{"compound": "Ca2PtAl3", "space_group": "P63/mmc", "system": "neutral Al vacancy, 36-atom cell, from the pure elements", "method": "DFT-r2SCAN", "defect formation energy [eV]": 1.74}
{"compound": "CdNiF4", "space_group": "Cmmm", "method": "DFT-PBEsol", "lowest optical phonon at the zone centre (negative if imaginary) [cm⁻¹]": 31.05}